Simulation summary

- BiMoN3 in Ama2: GW (G0W0 from r2SCAN) calculated band gap 1.19 eV
- Cu6S3Se2Te in R3m: r2SCAN calculated band gap 0.00 eV
- Pb7Se3Te4 in R3m: HSE06 calculated band gap 0.98 eV
- FeMnSr3O7 in Cmcm: HSE06 (remark: not the ground state) calculated band gap 0.00 eV